Calculated properties

| crystal | system | method | remark | result |
|---|---|---|---|---|
| amorphous 1:1:2 indium-gallium-zinc oxide | In atom (neighbours O at 2.09, 2.11, 2.16, 2.20 and 2.21 Å; nearest metal In at 3.03 Å; 6.34 Å from the defect) at an O vacancy with one H 3.1 Å away (charge 0; as H on metal; the missing O was bonded to 2 Ga and 1 Zn; the metals nearest to the vacant site are In at 1.9 Å, Zn at 2.2 Å, Ga at 2.7 Å, In at 3.0 Å and Ga at 3.1 Å) | LAK on r²SCAN geometries | not checked against measurements; a learned potential made the glass; it may ionize in a larger cell; the isotropic part lacks core polarization; this form is never the stable one in HSE06 | isotropic hyperfine constant A_iso of ¹¹⁵In 48.6 MHz; ¹¹⁵In HFCC (smallest-magnitude principal component) 48.1 MHz; A_mid(¹¹⁵In) (hyperfine principal value of intermediate magnitude) 48.1 MHz; strongest principal hyperfine coupling to the indium-115 nucleus 49.5 MHz |
| OH-covered amorphous SiO2 (4.1 nm⁻²) | etch step (*O)Si(OH)3 + H2O(g) → *OH + Si(OH)4(g) (H2O breaking the last Si-O back bond, with a neighbouring group of the surface as the proton's relay; once the site has reacted with 1 H2O), at a site where one Si atom starts bonded to O at 1.61, O at 1.62, O at 1.63, O at 1.64 Å, 1.45 nm² cell | transition-state theory on ωB97M-V//r²SCAN+rVV10 with a CCSD(T) cluster correction | r2SCAN+rVV10 missed its lab check on barriers; a higher saddle may lie on the way; one patch of a glass that a learned potential made; one site of one small amorphous model; the surface is metastable, as it has a lower form | log10 k (k in s⁻¹) at 25 °C, starting from the adsorbed state -12.4; log10 k (k in s⁻¹) at 250 °C, starting from the adsorbed state -2.0; log10 k (k in s⁻¹) at 600 °C, starting from the adsorbed state 3.5 |
| parallel two-layer stack of MgCl2 on SnS2 during interlayer slip from the AbC AbC state to the AbC BcA state | sites lettered from the bottom, anions in capitals, strained to a common lattice | LDA | not checked against measurements | max. interlayer shear stress τ_max leaving AbC AbC stacking order 243 MPa |
| hydroxyl-covered (0001) face of alpha-Al2O3 with 15.3 bridged OH groups/nm² | band of the Al-O stretch of OH bonded to two Al (mixed with the bend of OH bonded to two Al; the lower in wavenumber of 2 such; one mode per cell) at the reacting site after the step O-H* + Hf(MeCp)2Me(OMe) → O-Hf(MeCp)2(OMe)* + CH4, 1.4 nm² cell | PBEsol | such values missed their lab check in r2SCAN+rVV10; the product may have lower forms; less sure, as it couples to atoms that were held | harmonic frequency ω 613 cm^-1 |
| vapor-phase ligand metathesis of TiF4 with SnCl4 giving TiClF3 and SnCl3F | - | PW6B95-D3(BJ)//ωB97X-D3(BJ) | not checked against measurements | enthalpy of the singlet transition state for step 1 of 2 relative to the separated reactants at 298 K 27.3 kJ/mol |
| Ir–F bond scission in IrF* to give Ir* and F* on N-modified Ir(111) (3.9 N adatoms per nm²) | 1.03 nm² cell | r²SCAN+rVV10//rev-vdW-DF2 | this method puts whole depositions too far uphill | Δ_rE for separately adsorbed species 1.17 eV |
| GaN | substitutional magnesium on the gallium site adjacent to substitutional magnesium on the gallium site (Mg_Ga–Mg_Ga), in its lowest form at each charge | DD-r²SCAN | not checked against measurements | lowest principal value of the elastic dipole tensor for q = -1, E_F = E_VBM (positive = expansive) 5.7 eV; P_2 (principal elastic dipole components ordered P_1 ≤ P_2 ≤ P_3, positive = expansive), q = -1, E_F = E_VBM 10.3 eV; most positive principal value of the elastic dipole tensor for charge state -1, Fermi level pinned at the VBM (positive for an expansive defect) 10.8 eV |
| oxygen interfacial diffusion at the coincidence-lattice interface of Mo(110) against Ru(0001) | matched at 15:16 surface cells, rotated by 24.7°, Ru strained by 3% and 0.9% | r²SCAN | this method missed its lab check; an idealized interface | E_segr vs the solute in its ground-state site in bulk Mo (<0 = bound) -1.07 eV |